DFT results

gold tin antimonide (AuSn4Sb5) in I4/mmm by HSE -> calculated VBM–CBM gap 0.00 eV